G0W0+BSE gives SrSnTeO6 [P312] an exciton binding energy (lowest direct state) of 1.022 eV and a refractive index n at 589 nm with electron-hole interaction of 1.848.
DFT (r2SCAN) gives Mo6Ta [I4/mmm, #139] a D(E) averaged from about 0.2 eV below to about 0.2 eV above EF of 0.445 states/eV per atom.
DFT (PBEsol) gives Nb8Cr [I4/mmm] a V/N of 17 Å³ per atom.
rVV10 predicts that FeMn3Pd4 [P4/mmm, #123] (remark: not the ground state) has a bulk elastic modulus of 139 GPa.
CAM-B3LYP gives Pb2HgS2Te [Cm] a calculated band gap of 3.4 eV.
hybrid DFT (HSE06) predicts that N2NbO4Sr2Ta [P4bm, #100] has a calculated band gap of 2.6 eV.
DFT (PBEsol) predicts that CFe2Ge2Y2 [C2/m, #12] has a D(E) averaged from about 0.2 eV below to about 0.2 eV above EF of 0.525 states/eV per atom.
DFT (r2SCAN) predicts that Al4Co4NbTaTi2 [Cm, #8] has a V/N of 14 Å³ per atom.